Simulation summary

O/Mg/Au/Mg(0001) at -3% strain by PET-MAD (a learned potential) => energy of adsorption of oxygen at 1/4 ML surface coverage -5.40 eV, O adsorption energy (θ = 1/4 → 1/2 ML) -5.59 eV, differential adsorption energy of oxygen on going from 1/2 to 1 monolayer -5.23 eV, out-of-plane O vibration frequency at 1/4 monolayer 303 cm-1
a Σ9(221) grain boundary in Cu with C in hole 1 and C in hole 3 and O for its roomy atom, in a 2-fold cell by PET-MAD (a learned potential) => energy of segregation per defect -0.679 eV, specific grain-boundary energy 0.0247 J/m2, excess volume per unit area 0.740 Å
Ge migration along the O–Si⁴⁺–O path in a-SiO2 containing an oxygen vacancy under +4.0% strain (around site 105, Si–O–Si angles 144° and 167°) by PET-MAD (a learned potential) => formation energy referenced to the atom in crystalline Si 5.02 eV, energy change ΔE of the diffusion jump -2.54 eV
O/W(110) (300 L O2 at 600 K) by kinetic Monte Carlo on BEEF-vdW (Quantum ESPRESSO) => O_ads coverage 1 ML
O2 on Pt(111), with oxygen at 3/8 ML, away from the pair by r²SCAN (our DFT code, free layers: 2, layers: 4) => O2 dissociation barrier 0.49 eV, ΔE for dissociative adsorption of O2 -0.565 eV, work function prior to adsorption of O2 5.96 eV
Si migration along the O–Sn–O path (Sn substituting for Si⁴⁺) at the Si(001)/SiO2 interface (model A, around site 1, Si–O–Si angles of 118° and 132°) by PET-MAD (a learned potential) => formation energy referenced to the atom in crystalline Si 2.34 eV, energy change ΔE of the diffusion jump -0.353 eV
insertion of CHF into the H3C–SiH2SiH3 bond by OrbMol (a learned potential, on PBE0 structures) => insertion barrier height 15.97 kJ mol⁻¹, ΔE_rxn -326.88 kJ mol⁻¹, ΔE_ST of the inserting species 65.71 kJ mol⁻¹
O2 on Ir(111), bare by BEEF-vdW (VASP) => O2 dissociation barrier 0.00 eV, ΔE for dissociative adsorption of O2 -3.07 eV, work function prior to adsorption of O2 5.66 eV
S_Si at the a-Ti0.50(Si,Ge)0.50/Si0.5Ge0.5 interface (wide sample 3, layer 5, site 3, nearest neighbors: 1 Ge, 3 Si) by a tunnelling model on r²SCAN (VASP, unrelaxed) => log₁₀ of contact resistivity ρ_c in Ω-cm² -9.37
Ga substituting for Ge in the film of an amorphous Ti0.50(Si,Ge)0.50 contact on Si0.5Ge0.5 (site 1, 5 Ti and 1 Ge neighbors, sample 13) by DFT (r2SCAN) => volume increase due to the dopant -1.95 Å^3, energy remaining after the dopant is removed 0.00030 eV, unrecovered volume change after removing the dopant (magnitude) 0.12 Å^3
oxygen on a monolayer of Rh on Ir on Rh(111) by r²SCAN (VASP, four layers) => energy of adsorption of oxygen at 1/4 ML surface coverage -2.11 eV, O adsorption energy (θ = 1/4 → 1/2 ML) -1.68 eV, differential adsorption energy of oxygen on going from 1/2 to 1 monolayer -0.713 eV
oxygen on V(110) at -4.95% strain by the mean of r²SCAN and BEEF-vdW => energy of adsorption of oxygen at 1/4 ML surface coverage -4.92 eV, O adsorption energy (θ = 1/4 → 1/2 ML) -4.01 eV, differential adsorption energy of oxygen on going from 1/2 to 1 monolayer -2.86 eV, energy change ΔE for reversing the order of the top two layers beneath an oxygen adlayer 0.00 eV atom⁻¹
P-doped Rh Σ11(113) GB (tight substitutional site, 3× cell) by PET-MAD (a learned potential) => energy of segregation per defect -0.0866 eV, specific grain-boundary energy 0.39 J/m2, excess volume per unit area 0.501 Å
insertion of Al(CH3) into the H3C–SiH2Cl bond by OrbMol (a learned potential, on PBE0 structures) => insertion barrier height 110.83 kJ mol⁻¹, ΔE_rxn -93.94 kJ mol⁻¹, ΔE_ST of the inserting species 135.27 kJ mol⁻¹
O/Al/Zn/Al(111) at -2.5% strain by the mean of r²SCAN and BEEF-vdW => energy of adsorption of oxygen at 1/4 ML surface coverage -4.48 eV, O adsorption energy (θ = 1/4 → 1/2 ML) -4.70 eV, differential adsorption energy of oxygen on going from 1/2 to 1 monolayer -4.87 eV, ΔΦ at 1/4 ML 0.03 eV, energy change ΔE for reversing the order of the top two layers beneath an oxygen adlayer 1.1 eV atom⁻¹
Sb-on-Si defect in atomic layer 4 (site 1, next to 4 Si atoms) of the Si/amorphous Ni0.50Si0.50 junction, sample 1 by HSE06+SOC => impurity segregation energy from the bulk -0.434 eV, change in electron Schottky barrier height -0.861 eV